First-principles data

Si(111) with one chemisorbed hydrogen atom on every atop site, recoil ejection of SiH from the surface, kick 50° from the outward normal at a random open azimuth to SiH as a whole, 3 Si-Si bonds to the surface, Si 1.50 Å below the highest atom, 1.15 nm² cell at 0 K, one trajectory at 10.3 eV recoil by r2SCAN molecular dynamics -> perpendicular kinetic energy E⊥ of SiH at 117.46 fs 0.43 eV, perpendicular kinetic energy E⊥ of SiH at 156.97 fs 0.17 eV, perpendicular kinetic energy E⊥ of SiH at 212.06 fs 0.08 eV